Computed values

| Crystal | Space group | System | Method | Result |
|---|---|---|---|---|
| Mg2Sc3MnS8 | R-3m | at 3 GPa | PBEsol | magnetization M 0.3 μ_B/atom |
| CBrN | Pmmn | (010) biaxial strain, ε = +0.8% | DD-r2SCANH | computed lowest direct band-gap energy E_dir 8.740 eV |